First-principles data

formula & space group & system & method & remark & result \\
\hline
diamond-cubic C & - & diffusion of interstitial Sn, +2 charge state & r²SCAN & r2SCAN's barrier changed by -0.55 eV from the smaller supercell to the larger, so it may not be converged in the cell's size; In r2SCAN a form with the displaced host atom further from the guest, or the host further rearranged, lies up to 0.5 eV below the lowest compact form & Em (3D) 4.26 eV \\
zinc-blende ZnTe & - & diffusion of interstitial Br, -1 charge state & r²SCAN & - & Em (3D) 0.90 eV \\
MoS2 & - & Fe migration by the interstitial mechanism, bulk 2H, charge +1, unpaired electrons: 3 & CCSD(T) embedded in RPA+ & The program warned of gap_may_close; The program warned of embedding_open_shell_cut and gap_may_close; this method missed its lab check & migration energy within the (0 0 1) plane 0.46 eV \\
fcc Al & - & diffusion of interstitial H & r²SCAN & - & Em (3D) 0.21 eV \\
intermetallic BaAg₄In₆ & P6̄m2, no. 187 & Ba vacancy (V_Ba) diffusion, path: the easiest & r²SCAN on a learned potential's paths & - & migration energy barrier 2.78 eV \\
θ-Al₂O₃ & - & diffusion of interstitial Mo, +2 charge state, unpaired electrons: 2 & RPA+ on r²SCAN's orbitals & this method missed its lab check & migration energy along the [0 1 0] direction 0.91 eV \\
bcc Ta & - & diffusion of interstitial N & r²SCAN & - & Em (3D) 1.56 eV \\
AlN & - & Br migration by the interstitial mechanism, wurtzite, charge -1 & r²SCAN & r2SCAN's barrier changed by +0.30 eV from the smaller supercell to the larger, so it may not be converged in the cell's size; this method missed its lab check & migration energy within the (0 0 1) plane 1.24 eV \\
calcium vanadium oxide (CaV₂O₆) & C2/m, no. 12 & Ca vacancy (v_Ca) diffusion, ion charge: 2, path: the easiest & r²SCAN on a learned potential's paths & - & migration energy barrier 1.13 eV \\
anatase TiO₂ & - & diffusion of interstitial Ge, +4 charge state & CCSD(T) embedded in RPA+ & this method missed its lab check & Em (3D) 1.38 eV \\
α-quartz GeO₂ & - & diffusion of the S_O-V_O complex, neutral & r²SCAN & The program warned of excitonic_instability at the lowest form or on the highest hop, so an electronic state may not be the lowest; At the highest saddle the closed shell isn't the lowest electronic state; this method missed its lab check & migration energy along the [0 0 1] direction 3.33 eV \\
weberite (Na₂MgAlF₇) & - & diffusion of interstitial Na, ion charge: 1, path: the easiest & r²SCAN on a learned potential's paths & - & migration energy barrier 0.17 eV \\
Ba₅Sb₃F & I4/mcm, no. 140 & Ba vacancy (V_Ba) diffusion, ion charge: 2, path: the easiest & HSE06 on a learned potential's paths & - & migration energy barrier 0.70 eV \\
SiC & - & Fe migration by the interstitial mechanism, 4H, charge +2 & CCSD(T) embedded in RPA+ & At the highest saddle the closed shell isn't the lowest electronic state; If the spin changes on the way, to 4 unpaired electrons, the barrier in r2SCAN could be as low as 2.48 eV; If the spin changes on the way, to 4 unpaired electrons, the barrier in HSE06 could be as low as 2.27 eV; If the spin changes on the way, to 2 unpaired electrons, the barrier in r2SCAN in the smaller cell could be as low as 2.63 eV; this method missed its lab check & migration energy within the (0 0 1) plane 3.35 eV \\
GaP & - & Cr migration by the interstitial mechanism, zinc-blende, charge +1, unpaired electrons: 5 & HSE06 & - & Em (3D) 0.75 eV \\
zinc-blende GaAs & - & diffusion of interstitial Ag, +1 charge state & HSE06 & - & Em (3D) 0.33 eV \\
rhombohedral LaAlO₃ & - & diffusion of interstitial W, +2 charge state, unpaired electrons: 2 & HSE06 & If the spin changes on the way, to 0 unpaired electrons, the barrier in r2SCAN could be as low as 1.05 eV, or lower if opposite spins part; If the spin changes on the way, to 0 unpaired electrons, the barrier in HSE06 could be as low as 1.02 eV, or lower if opposite spins part; this method missed its lab check & migration energy along the [1 2 1̄] direction 1.48 eV \\
SiGe & - & B migration by the interstitial mechanism, ordered zinc-blende, charge +1 & RPA+ on r²SCAN's orbitals & - & Em (3D) 0.59 eV \\
hexagonal La₂O₃ & - & diffusion of interstitial Si, neutral & HSE06 & - & migration barrier within the (0 0 1) plane 1.00 eV \\
rutile SnO₂ & - & diffusion of the La_Sn-V_Sn complex, -5 charge state & RPA+ on HSE06's orbitals & The guest and the vacancy have formal charges of one sign, so they may repel, and be kept together only by the definition; this method missed its lab check & migration energy along the [0 0 1] direction 3.62 eV \\
Cu2Sb-type MnAlGe & P4/nmm & Al migration by the interstitial mechanism, path: the easiest & r²SCAN on a learned potential's paths & - & migration energy barrier 0.89 eV \\
zinc-blende ZnSe & - & diffusion of interstitial Si, neutral & HSE06 & this method missed its lab check & Em (3D) 0.69 eV \\
rock-salt MgO & - & diffusion of interstitial Zn, +2 charge state & CCSD(T) embedded in RPA+ & this method missed its lab check & Em (3D) 0.94 eV \\
YOF & R-3m & Zn migration by the interstitial mechanism, rhombohedral, charge +2 & HSE06 & - & migration barrier within the (0 0 1) plane 2.59 eV \\
bulk 2H-WSe₂ & - & diffusion of interstitial Ru, neutral, unpaired electrons: 2 & HSE06 & - & migration barrier within the (0 0 1) plane 0.83 eV \\
Nd₃Si₂S₈Br & C2/c, no. 15 & Br vacancy (V_Br) diffusion, ion charge: -1, path: the easiest & r²SCAN on a learned potential's paths & - & migration energy barrier 1.66 eV \\
wurtzite BeO & - & diffusion of interstitial He, neutral & HSE06 & - & migration energy along [0 0 1] 1.82 eV \\
bixbyite Sc₂O₃ & - & diffusion of interstitial H, -1 charge state & r²SCAN & - & Em (3D) 1.54 eV \\
nickel palladium fluoride (NiPdF₆) & R3̄, no. 148 & F vacancy (V_F) diffusion, ion charge: -1, path: the easiest & r²SCAN+U on a learned potential's paths & - & migration energy barrier 1.06 eV \\
Y5Mo2O12 & C2 & Y migration by the interstitial mechanism, charge: 3, path: the easiest & r²SCAN+U on a learned potential's paths & - & migration energy barrier 2.37 eV \\
zinc-blende BN & - & diffusion of interstitial Br, +1 charge state & RPA+ on r²SCAN's orbitals & this method missed its lab check & Em (3D) 5.57 eV \\
Ba2ZnO3 & C2/c & Zn migration by the vacancy mechanism, charge: 2, path: the easiest & HSE06 on a learned potential's paths & - & migration energy barrier 3.33 eV \\